At the rev-vdW-DF2//r²SCAN+rVV10 level, the reaction O-[C4H12NSi]* + Ru(EtCp)2 → O-Ru(EtCp)* + [C4H12NSi]EtCp (Ru(EtCp)2 = bis(ethylcyclopentadienyl)ruthenium) at a full inhibitor layer of bis(dimethylamino)dimethylsilane (bound by SiMe2(NMe2)2 + H* → SiC4H12N* + C2H7N; 2.0 per nm²) on amorphous MoO$_{3}$ with 4.1 OH/nm² (model of the native oxide on Mo) (1.46 nm² surface unit cell) (remark: not checked against measurements; a structure isn't fully relaxed; from a constrained structure, not a true saddle; one patch of a glass that a learned potential made) shows an E$_{TS}$ − E(separated reactants) of 2.43 eV and a barrier height measured from the adsorbed state of 3.12 eV.

At the optB88-vdW//r²SCAN+rVV10 level, the reaction MoO2(acac)2 → C10H13MoO6* + H* (by C-H scission; MoO2(acac)2 = bis(acetylacetonato)dioxomolybdenum) at a full inhibitor layer of bis(dimethylamino)dimethylsilane (bound by SiMe2(NMe2)2 → SiC4H12N* + C2H6N*; 1.3 per nm²), less one molecule per cell, on bare W(110) (1.48 nm² cell) (remark: not checked against measurements) shows an E$_{TS}$ − E(separated reactants) of -4.87 eV, a barrier height measured from the adsorbed state of 0.43 eV, a transition-state destabilization by the inhibitor (positive if raised), inhibited minus uninhibited surface at their respective best sites of 0.31 eV and an energy change of reaction from isolated reactants to adsorbed products of -5.78 eV.

According to HSE06-D3(BJ)//r²SCAN+rVV10, the reaction HfCl4 → HfCl3* + Cl* at a full inhibitor layer of 1,2-ethanedithiol (bound by ethanedithiol + OH* → C2H5S2* + H2O; 3.3 per nm²) on a-HfO$_{2}$ with an OH site density of 6.7 sites/nm² (1.19 nm² surface unit cell) (remark: not checked against measurements; one patch of a glass that a learned potential made) has an E$_{TS}$ − E(separated reactants) of -0.32 eV, a barrier height measured from the adsorbed state of 0.95 eV, a transition-state destabilization by the inhibitor (positive if raised), inhibited minus uninhibited surface at their respective best sites of 2.05 eV and an energy change of reaction from isolated reactants to adsorbed products of -0.73 eV.

At the r²SCAN+rVV10 level, the reaction Rh(acac)3 → C15H20O6Rh* + H* (by C-H scission; Rh(acac)3 = tris(acetylacetonato)rhodium) on bare copper(111) (1.48 nm² surface unit cell) (remark: this method missed its lab check on barriers) shows an E$_{TS}$ − E(separated reactants) of -0.32 eV.

At the r²SCAN+rVV10 level, the reaction [C6H6N]* + Ru(cymene)(chd) → [C6H6N]Ru(cymene)* + chd (Ru(cymene)(chd) = (1,3-cyclohexadiene)(p-cymene)ruthenium) at a full inhibitor layer of aniline (bound by aniline → C6H6N* + ½ H2; 4.5 per nm²), less one molecule per cell, on TiN(100) (clean surface) (1.78 nm² surface unit cell) (remark: not checked against measurements; a spectator ligand has slipped on or left its metal; an unconfirmed saddle) shows an E$_{TS}$ − E(separated reactants) of 1.72 eV.

At the r²SCAN+rVV10 level, the reaction HfCp(NMe2)3 → C11H22HfN3* + H* (by C-H scission; HfCp(NMe2)3 = (cyclopentadienyl)tris(dimethylamido)hafnium) at a full inhibitor layer of 1-octanethiol (bound by OctSH → C8H17S* + ½ H2; 5.7 per nm²), less one molecule per cell, on bare Ru(0001) (1.57 nm² cell) (remark: not checked against measurements; from a constrained structure, not a true saddle; the inhibitors move aside, over an unknown barrier; the reference layer relaxed to a lower form) shows an E$_{TS}$ − E(separated reactants) of 3.07 eV, a barrier height measured from the adsorbed state of 3.67 eV and a transition-state destabilization by the inhibitor (positive if raised), inhibited minus uninhibited surface at their respective best sites of 6.12 eV.

At the ωB97M-V//r²SCAN+rVV10 level, the reaction [C7H5O2]* + Ru(tmm)(CO)3 → [C7H5O2]Ru(tmm)(CO)2* + CO (Ru(tmm)(CO)3 = tricarbonyl(trimethylenemethane)ruthenium) at a full inhibitor layer of benzoic acid (bound by PhCOOH + OH* → C7H5O2* + H2O; 3.4 per nm²) on amorphous SiO2 with 4.1 OH per nm² (1.45 nm² cell) (remark: not checked against measurements; one patch of a glass that a learned potential made; the slab has a lower form) shows an E$_{TS}$ − E(separated reactants) of 1.18 eV, a barrier height measured from the adsorbed state of 1.88 eV, an energy change of reaction from isolated reactants to adsorbed products of 0.66 eV and a reaction energy between isolated reactants and isolated products of 0.85 eV.